First-principles data

LiIr [Pm-3m] by PBE → energy of formation 0.17 eV/atom
Ac2MnPtO6 [Fm-3m] by r²SCAN+U → energy of formation -2.59 eV/atom
ZrCu2Cd(111) surface [Fm-3m] by r2SCAN → surface energy 1.73 J/m2
N2TeS2Cl2 [C2/c] by r²SCAN+D4 → net moment 0.00 μB/atom
Cs2AgGaF6 [Fm-3m] by r²SCAN+rVV10 → density 5.57 g/cm³, energy above competing phases -40 meV/atom, cohesive energy 4.06 eV/atom
La12Ru2Ag5 [Immm] by r2SCAN → net moment 0.00 μB/atom
As2O3 [Cc] by r²SCAN+rVV10 → energy of formation -1.27 eV/atom; vs measured: As2O3 (phase not stated): formation enthalpy -1.361 eV/atom
CaCu3Ge4O12 [Im-3] by r2SCAN → net moment 0.15 μB/atom
Hf2N2S [P-3m1] by HSE06 → calculated band gap 1.76 eV
LaPt2Si2 [P4/nmm] by PBEsol, harmonic → lowest optical phonon at Γ (negative if imaginary) by PBEsol 63 cm⁻¹, highest phonon at Γ without the LO shift by PBEsol 353 cm⁻¹, lowest phonon among the waves that double the cell (negative if imaginary) by PBEsol 38 cm⁻¹, most imaginary phonon (negative, or 0 if there is none) by PBEsol 0 cm⁻¹, top of the phonon spectrum by PBEsol 359 cm⁻¹, mean phonon frequency by PBEsol 180 cm⁻¹
Ba3BiO [Pm-3m] by PBE → volume 32.9 Å³/atom
Co2S3 [C2/m] by r2SCAN → net moment 0.00 μB/atom
CsBa2Ta3O10 [P4/mmm] by PBE → net moment 0.00 μB/atom
RaGdMn2O5 [P4/mmm] by r2SCAN → density 7.93 g/cm³, energy above competing phases -54 meV/atom, cohesive energy 5.65 eV/atom, states at Fermi level 0.09 per eV per atom
Ca3MgSi2O8 [P21/c] by r2SCAN → net moment 0.00 μB/atom
scheelite RbRuO4 by r2SCAN → energy of formation -1.22 eV/atom
Li7Ag5Sb4 [P-43m] by PBE → net moment 0.00 μB/atom
WFeC [Pnma] by r2SCAN → largest atomic moment 2.33 μB, magnetisation 0.00 T, size of the spin polarisation at Fermi level 0.0 %, lead of parallel spins over the best other order 0.0 meV per magnetic atom
AgScP2Se6 [P-31c], start: r²SCAN by G0W0@r²SCAN → least direct gap by G0W0 from r2SCAN 2.73 eV, excess of the least direct gap over the band gap by G0W0 from r2SCAN 0.08 eV
ordered Ga0.5Al0.5N [Pmc2_1] by PBE → energy of formation -0.90 eV/atom
NaOs2O2Br6 [Immm] by rev-vdW-DF2 → volume 23.2 Å³/atom
LaMgSnI [P-3m1] by r²SCAN+rVV10 → energy of formation -1.02 eV/atom
γ-In2Se3 by DD-RSH-CAM with spin-orbit coupling → calculated excess of the least direct gap over the band gap by DD-RSH-CAM 0.00 eV
IrTeCl [P2/m] by r²SCAN+rVV10 → net moment 0.00 μB/atom
Gd2ScH3S3 [P-6m2] by r2SCAN → density 5.77 g/cm³, cohesive energy 4.74 eV/atom
Sr2CoIrO6 [I4/m] by r2SCAN → density 7.21 g/cm³, cohesive energy 5.21 eV/atom, states at Fermi level 0.31 per eV per atom
LiCrF4 [P2/c] by PBE → energy of formation -2.75 eV/atom
Lu3InN4 [Pm-3m] by r2SCAN → density 10.93 g/cm³, energy above competing phases 69 meV/atom, cohesive energy 5.82 eV/atom
CsKFe2O4 [P2221] by r2SCAN → largest atomic moment 3.49 μB, magnetisation 0.00 T, lead of parallel spins over the best other order -464 meV per magnetic atom
LiVF4 [I4_1md] by HSE06 → calculated band gap 3.32 eV
AlCr(BO3)2 [R-3] by HSE06 → largest atomic moment 2.50 μB, magnetisation 0.42 T, lead of parallel spins over the best other order 0.0 meV per magnetic atom
AgRuF7 [P2_1] by r²SCAN+rVV10 → net moment 0.00 μB/atom